Task: estimate the r2SCAN result for Sr$_2$Mg$_2$Ag$_3$AuZn$_2$ (C2) (remark: doubtful: it includes the strain energy of another functional's geometry).
Answer: energy relative to the composition-weighted average of SrMgAg$_2$Zn and SrMgAu$_2$Zn in their Imm2 forms -14.44 meV/atom